Computed values

crystal & symmetry & case & method & result \\
\hline
C6H22BiCl6N3O & P-1, no. 2 & - & r²SCAN+rVV10 & average QTAIM atomic volume of N 11.8 Å3; average QTAIM atomic volume of H 4.6 Å3; average QTAIM atomic volume of Bi 19.9 Å3; average QTAIM atomic volume of C 8.1 Å3; average QTAIM atomic volume of O 20.7 Å3; average QTAIM atomic volume of Cl 32.5 Å3 \\
intermetallic Co4NiRh & P-1, no. 2 & - & r²SCAN & volume 11.4 Å³/atom \\
Hf4Mn3Ru & P4/mmm & 99Ru Mössbauer spectrum & r²SCAN & chemical isomer shift of Ru relative to ruthenium metal -0.05 mm/s; Ru Mössbauer quadrupole coupling constant e²qQ -0.12 mm/s; electric field gradient Vzz at Ru -1.52 ×10²¹ V/m²; electric field gradient asymmetry η at the ruthenium nucleus 0.00 \\
Sb2Te3 & C2/m, no. 12 & - & r²SCAN+rVV10 & mean net atomic charge of Sb from Bader analysis 0.57 e; mean net atomic charge of Te from Bader analysis -0.38 e \\
BaAg3S3 & P63/m & - & r²SCAN+rVV10 & Ag-4d N(EF) per eV per Ag atom 0.28; Ba-5d N(EF) per eV per Ba atom 0.098; S-3p N(EF) per eV per S atom 0.60 \\
intermetallic LaFe3Al9 & C2/m, no. 12 & - & r²SCAN & mean net atomic charge of La from Bader analysis 1.25 e; mean net atomic charge of Fe from Bader analysis -1.71 e; mean net atomic charge of Al from Bader analysis 0.43 e \\
AlSAt & Pca2_1, no. 29 & - & r²SCAN+rVV10 & aluminum 3p occupation number per atom 1.6; sulfur 3p occupation number per atom 4.7; mean energy of the filled sulfur 3p states measured from the valence band edge -3.78 eV; astatine 6p occupation number per atom 5.2; mean energy of the filled astatine 6p states measured from the valence band edge -1.37 eV \\
CaCu2AlS4 & I-42m & - & HSE06 & calculated band gap 0.00 eV \\
La6Mg23Sb & Fm-3m & - & r²SCAN & modulus of rigidity 23.0 GPa; E 57.7 GPa; Poisson's coefficient ν 0.26; ρ 3.16 g/cm³; hydrostatic bulk modulus 39.6 GPa; universal elastic anisotropy index 0.49 \\
intermetallic Ba6NiAu3 & P2_1/c, no. 14 & - & r²SCAN & electric field gradient Vzz at Ni 1.41 ×10²¹ V/m²; electric field gradient asymmetry η at the nickel nucleus 0.64; Ni quadrupolar coupling constant CQ (absolute value) 5.51 MHz; frequency of the uppermost Ni NQR line 2.94 MHz \\
CsAg2TaTe4 (cesium silver tantalum telluride) & Ama2, no. 40 & - & r²SCAN+rVV10 & average QTAIM atomic volume of Cs 40.9 Å3; average QTAIM atomic volume of Ag 23.6 Å3; average QTAIM atomic volume of Ta 17.6 Å3; average QTAIM atomic volume of Te 44.5 Å3 \\
C18H16CdN14O2 & P-1, no. 2 & - & r²SCAN+rVV10 & cadmium 4d occupation number per atom 10; mean energy of the filled cadmium 4d states measured from the valence band edge -6.23 eV; carbon 2p occupation number per atom 2.7; mean energy of the filled carbon 2p states measured from the valence band edge -5.04 eV; oxygen 2p occupation number per atom 5.1; mean energy of the filled oxygen 2p states measured from the valence band edge -3.90 eV \\